Computed values

Compound & Symmetry & Theory & Conduction-band effective mass [m0] \\
\hline
ZnCd5S4Se2 & Cm & HLE17 & 0.19 \\